Simulation summary

formula & symmetry & method & mean nearest-neighbour (NN) distance of platinum for a coordination number of 13 [Å] \\
\hline
Pd2NiPt3Si4 & Amm2 & r²SCAN & 2.769 \\